Sc3NiPd2 [P-3m1, no. 164] | r²SCAN | resistivity times mean free path along worst axis: 8.64 ×10⁻¹⁶ Ω m²